Simulation summary

Compound, Space group, Method, Remark, Result
Zr3NbIn2C2, P3m1, MACE-MPA-0 (machine-learned potential), -, modulus of rigidity (Hill average) 75.26 GPa; isotropic Young's modulus in the Voigt–Reuss–Hill (VRH) scheme 190.8 GPa; elastic constant C11 240.7 GPa; elastic constant C12 93.65 GPa; elastic constant C13 82.36 GPa; elastic constant C33 235.9 GPa
Hf4FeAl2O, "P-3m1, trigonal", SevenNet-0 (machine-learned potential), without LO-TO splitting, top zone-centre optical mode 395 cm^-1